Compound & Symmetry & System & Method & Remark & Result \\
\hline
Sc2In2N & R-3m & - & optPBE-vdW & - & E_form -0.97 eV atom⁻¹ \\
NbPtSe4 & P2/m & on the lattice of ZrNbSe4 & r2SCAN+D3(BJ) & - & mean density of states in a window of roughly ±0.2 eV centred on EF 0.540 states/eV per atom \\
Al2GaLa2Ge & P-6m2 & +1% biaxial strain in the (0001) plane, other dimensions held & HSE06 & - & lowest zone-centre optic mode frequency (negative when imaginary) 36.62 cm-1 \\
Hg4MgSTe4 & I-4m2 & at 1.5 GPa & r2SCAN & - & a-axis lattice constant 4.524 Å; lattice constant c 31.31 Å; crystallographic density Dx 7.096 g/cc; mean nearest-neighbour (NN) spacing 2.727 Å; shortest center-to-vertex distance in the Hg coordination polyhedron 2.605 Å; longest center-to-vertex distance in the Hg coordination polyhedron 2.813 Å \\
B5P3Sb2 & R3m & +3% biaxial strain in the (0001) plane, other dimensions held & r2SCAN & - & energy difference ΔE with respect to the unstrained lattice 26.29 meV atom⁻¹; mean in-plane stress σ∥ (positive = tensile) 9.237 GPa \\
Al3GaIn2N6 & P3m1 & - & LDA & doubtful: it includes the strain energy of another functional's geometry & E_form -0.97 eV atom⁻¹ \\
Ga4HgAs4S & R3m & - & r2SCAN & - & atomic volume 23.3 Å³/atom \\
ScZrPd6 & P4/mmm & - & PET-OMat-S (machine-learned potential) & without LO-TO splitting & highest phonon wavenumber at q = 0 (without LO–TO splitting) 197 cm-1 \\
PtW & P-1 & - & r2SCAN & - & a-axis lattice constant 2.742 Å; unit-cell parameter b 4.933 Å; lattice constant c 5.286 Å; crystallographic density Dx 20.46 g/cc; mean nearest-neighbour (NN) spacing 2.705 Å \\
Mg4BaGe2Si & P4/mmm & - & HSE06 & - & mean density of states in a window of roughly ±0.2 eV centred on EF 0.098 states/eV per atom \\
AuCsF6 & R-3m & - & PBEsol & - & lowest zone-centre optic mode frequency (negative when imaginary) -28.13 cm-1 \\
Bi4SeTe5 & R-3m & +0.8% uniaxial strain along [1-100] & rVV10 & - & energy difference ΔE with respect to the unstrained lattice 0.319 meV atom⁻¹; uniaxial stress (+ tensile, − compressive) 0.370 GPa \\
WMoSn & I4/mmm & at 1.5 GPa & LDA (VWN) & - & mean density of states in a window of roughly ±0.2 eV centred on EF 0.353 states/eV per atom \\
B3PAsSb & P3m1 & -1.5% biaxial strain in the (0001) plane & PBEsol & - & lowest zone-centre optic mode frequency (negative when imaginary) 102.1 cm-1; mean κ_lat (T = 300 K) 222.4 W m⁻¹ K⁻¹; lattice thermal conductivity κ⊥ (normal to c) at 300 K 275.7 W m⁻¹ K⁻¹; c-axis κ_lat at 300 K 115.7 W m⁻¹ K⁻¹; average κL at 300 K (isotopically pure) 262.6 W m⁻¹ K⁻¹ \\
Hg3ZnTe4 & R3m & - & r2SCAN & - & atomic volume 33.7 Å³/atom \\
AuZn5 & P-62m & at 10 GPa & r2SCAN & without LO-TO splitting & highest phonon wavenumber at q = 0 (without LO–TO splitting) 241 cm-1 \\